{"compound": "diamond cubic Si", "space_group": "Fd-3m", "system": "C on Si's site next to interstitial O, charge 0", "method": "r²SCAN", "remark": "such values missed their lab check; one k-point can split like atoms by about 0.3 eV; the frozen core may make Si's shifts 10 to 20% too large", "Si 2p EB(defective) − EB(pristine) in the initial-state picture for an atom 1.1 Å from the defect centre [eV]": 0.83, "initial-state Si 2p core-level binding-energy shift relative to the perfect crystal, averaged over 2 atoms 2.4 Å from the defect center [eV]": 0.70, "Si 2p EB(defective) − EB(pristine) in the initial-state picture for an atom 2.9 Å from the defect centre [eV]": 0.32, "Si 2p BE(defective) − BE(pristine), initial state only, 2-atom mean for the lower-valued of 2 kinds of site at 3.2 Å from the defect centre [eV]": -0.09, "initial-state chemical shift of the silicon 2p binding energy, referenced to the perfect lattice, for the atom with the higher value of 2 distinct kinds lying 3.2 Å from the centre of the defect [eV]": 0.51, "initial-state Si 2p core-level binding-energy shift relative to the perfect crystal, averaged over 2 atoms 3.4 Å from the defect center [eV]": 0.11}